crystal & case & functional & remark & lower limit of log10(uptake rate on TiN(100) / uptake rate on Si₃N₄) at 150 °C & lower limit of log10(uptake rate on TiN(100) / uptake rate on Si₃N₄) at 250 °C & lower limit of log10(uptake rate on TiN(100) / uptake rate on Si₃N₄) at 350 °C & upper end of the estimated range of log10 of the TiN(100)-to-Si₃N₄ uptake rate ratio at 150 °C & upper end of the estimated range of log10 of the TiN(100)-to-Si₃N₄ uptake rate ratio at 250 °C & upper end of the estimated range of log10 of the TiN(100)-to-Si₃N₄ uptake rate ratio at 350 °C \\
\hline
bare TiN(100) surface relative to an amorphous Si₃N₄ surface with NH₂ and NH densities of 4.3 and 4.3 nm⁻² & initial uptake of dicarbonyl(cyclopentadienyl)(ethyl)ruthenium with no inhibitor, precursor at 10 Pa & transition-state theory on optB88-vdW//r2SCAN+rVV10 (no better than guessing on published processes) & r2SCAN+rVV10 missed its lab check on sticking probabilities; first steps on ideal surfaces, not a film's selectivity; one patch of a glass that a learned potential made; the limits are for a further step that takes 1 s or no time; the slab has a lower form; this approach missed its lab check on selectivity; uptake on TiN(100) may be too high & 9.4 & 7.9 & 6.9 & 10.5 & 9.7 & 8.2 \\